formula  space group  case  theory  remark  result
nitrided SiO2 on 4H-SiC(11-20)  -  C atom (bonded to 4 Si at 1.86 to 1.93 Å; 3.7 Å from the defect's centre; 3.8 Å into the 4H-SiC from the interface) at interstitial H (charge -1; 6.8 Å into the 4H-SiC from the interface) in a stack  HSE06 ΔSCF  atoms' shifts narrowly missed their lab check; one small model of the interface  C 1s XPS peak shift toward higher binding energy relative to the mean line inside defect-free 4H-SiC -0.60 eV
the aqueous cleavage of the Si-B bond of SiH2(OH)-BH3⁻ (a cluster model of boron-doped silicon) by OH⁻ with N(CH3)4⁺  -  3 further explicit waters, etchant at 1 mol/L, its parts already together, direct path with no adduct  B3LYP-D4/C-PCM  this method missed its lab check  free energy difference at 25 °C between the two points that fix the ωB97M-V barrier (upper minus lower) 133.6 kJ mol⁻¹
cubic scandia  No. 206  F–N defect pair (F_{O}–N_{O}), charge 0, C1 symmetry, atom: the defect's N, with 4 Sc as neighbours  r2SCAN meta-GGA  -  largest eigenvalue of the on-site force-constant matrix (all other atoms held fixed) 21.9 eV/Å²; second-largest eigenvalue of the single-atom Hessian (all other atoms frozen) 14.1 eV/Å²; smallest eigenvalue of the on-site force-constant matrix with all other atoms held fixed 12.8 eV/Å²
Zr-substituted wurtzite AlN (cation-site fraction 6.25%) with compensating cation vacancies (cation-site fraction 2.08%)  -  (0001) film at -3% biaxial strain, one quasi-random Al44Zr3N48 cell, lowest unconstrained path found for polarization reversal in 48 formula units  HSE06 on r²SCAN+rVV10 geometries  not checked against measurements  switching barrier Eb 67.5 meV per formula unit